Simulation summary

CaPb2O2Br2 (space group C2/m), atoms: as cut / G0W0@r2SCAN / computed Eg^QP (G₀W₀) 3.90 eV